DFT results

When Ag-doped Σ5 (210)[001] symmetric tilt grain boundary of bcc W (W substitutional site, 0.3 Å off the boundary plane, 1 solute/0.90 nm²) is calculated with DFT-r2SCAN (remark: this method missed its lab check), the segregation energy relative to a substitutional site in bulk W (negative = favorable segregation) is -1.11 eV.